Simulation summary

* Fe4Al3Ge (Im-3m, No. 229): PBEsol excess enthalpy over a mechanical mixture of Pm-3m FeAl and Pm-3m FeGe -45.99 meV/atom, Hill-averaged Poisson ratio 0.256, longitudinal sound velocity vl (polycrystalline) 7.237 km s⁻¹, transverse wave speed cT in a polycrystalline solid 4.144 km s⁻¹, Debye temperature (elastic) 609.1 K
* Fe2AlGe (P4/mmm): RPA@PBEsol (remark: doubtful: it includes the strain energy of another functional's geometry) excess enthalpy over a mechanical mixture of Pm-3m FeAl and Pm-3m FeGe -47.70 meV/atom